tetragonal La2Rh2Au (P4/mbm), (100) facet, 11.1-Å-thick slab by DFT (r2SCAN) → electron work function 2.85 eV
monoclinic Hf3PTe3 (P21/m), (010) facet, 9.6-Å-thick slab by DFT (PBEsol) → electron work function 4.24 eV
Ba2GaAsP (Pmmn) by SevenNet-0 (machine-learned potential) → B0 29 GPa
orthorhombic IrCuAl2 (Cmme), (110) facet, 4.3-Å-thick slab by DFT (PBEsol) → specific surface energy 1.81 J m-2
tetragonal Y2Rh5P2 (P4/mmm), Se_P, 1 in every 8 substituted by DFT (r2SCAN) → lattice parameter a 4.108 Å, lattice constant c 8.682 Å, doped-site bond distance d_avg, averaged over the 5 nearest neighbours 2.518 Å, volume change per atom 1.520 %
monoclinic Mg4Pt2Ga3 (C2/m), (100) facet, 13.6-Å-thick slab by DFT (r2SCAN) → electron work function 3.13 eV
WRh3 (P63/mmc) by r2SCAN+SOC (remark: doubtful: it includes the strain energy of another functional's geometry) → ΔEf -0.27 eV atom⁻¹
tetragonal SrPd4In6 (I-42m), Ag_Pd, 1 in every 12 substituted by DFT (PBEsol) → near-Fermi-level density of states (DOS, window half-width ≈ 0.4 eV) 0.430 states/eV per atom
hexagonal Sr2RuGa3 (P63/mmc) by r2SCAN+rVV10 → calculated band gap Eg 0.00 eV
orthorhombic Ag2PO4 (Fddd), (001) facet, 8.9-Å-thick slab by DFT (r2SCAN) → specific surface energy 0.71 J m-2
L21 NbRu2Al, Mo_Al, 1 in every 8 substituted by PET-OMat-S (machine-learned potential) → substitutional energy 2.69 eV
hexagonal Ta2Mn3Si (P63/mmc) by DFT (r2SCAN) → net magnetization 0.60 μB/atom
tetragonal Ta8Nb2MoW (I4/mmm) by PET-MAD-S 1.6 (machine-learned potential) → average volume per atom 17.7 Å³ per atom
rhombohedral MgScS2 (R-3m), (11-20) facet, 7.2-Å-thick slab by DFT (r2SCAN) → near-Fermi-level density of states (DOS, window half-width ≈ 0.2 eV) 0.698 states/eV per atom
tetragonal SrZnCl4 (I41/a), (001) facet, 10.7-Å-thick slab by PET-OMAD-S (machine-learned potential) → specific surface energy 0.20 J m-2
tetragonal Sc5Co4Cu (P4/mmm), (110) facet, 6.5-Å-thick slab by DFT (PBEsol) → calculated band gap Eg 0.00 eV
monoclinic Be2HgZnSe4 (Cm) by DFT (r2SCAN) → average volume per atom 21.4 Å³ per atom
orthorhombic ZrTiAs2Te2 (Imm2), (100) facet, 5.4-Å-thick slab by HISS → near-Fermi-level density of states (DOS, window half-width ≈ 0.2 eV) 0.299 states/eV per atom
tetragonal Cs2MnF2Cl4 (I4/mmm), (100) facet, 3.4-Å-thick slab by hybrid DFT (HSE06) → net magnetization 0.33 μB/atom
rhombohedral Ti5Ga2C3 (R-3m) by DFT (PBEsol) → near-Fermi-level density of states (DOS, window half-width ≈ 0.4 eV) 0.339 states/eV per atom
rhombohedral Li4OsH6 (R-3c), Ru_Os, 1 in every 4 substituted by B3LYP → calculated maximum gap around the Fermi energy 4.332 eV, calculated energy gap between occupied and unoccupied states 4.332 eV
tetragonal SrLa2Bi9 (P4/mmm), Ge_Bi (site 2 of 4), 1 in every 18 substituted by DFT (r2SCAN) → near-Fermi-level density of states (DOS, window half-width ≈ 0.4 eV) 0.528 states/eV per atom
CdSnO2 (P1), neutral Sn vacancy (site 1 of 3), 24-atom cell by GAM (remark: doubtful) → total spin magnetic moment of the cell 0.138 Bohr magnetons, largest atomic spin magnetic moment 0.025 Bohr magnetons
tetragonal Ta2MoO6 (P42/mnm), (001) facet, 17.0-Å-thick slab by r2SCAN+rVV10 → specific surface energy 2.67 J m-2
monoclinic Ag2Au6Ga2Sb (Cm) by DFT (r2SCAN) (remark: doubtful: it relaxed to a cell whose proportions differ from the given one's by over 8%) → average volume per atom 18.5 Å³ per atom
trigonal ZrTiSn (P31m), neutral V_Ti, supercell size: 27 atoms, reference: pure elements by PET-OMat-S (machine-learned potential) → E_form 1.51 eV
Ga8P7As (Fmm2), neutral P interstitial, 32-atom cell, from the pure elements by DFT (PBEsol) (remark: doubtful) → E_form 3.39 eV
Sc5SiTe4 (I4/m), Al substituting for Si, 1 in 4 by hybrid DFT (HSE06) → near-Fermi-level density of states (DOS, window half-width ≈ 0.4 eV) 0.409 states/eV per atom
tetragonal MnInSn (P4/mbm) by MACE-MPA-0 (machine-learned potential) → ΔEf 0.03 eV atom⁻¹
monoclinic HgZnSSe (Cm) by PET-MAD-S 1.6+D3(BJ) (machine-learned potential) → average volume per atom 23.9 Å³ per atom
orthorhombic perovskite NaFeF3, (100) facet, 8.5-Å-thick slab by HISS → calculated band gap Eg 4.54 eV
triclinic ZrS2Br2 (P-1), ultrathin sheet, 1-layer slab by rev-vdW-DF2 → calculated min. direct gap 1.623 eV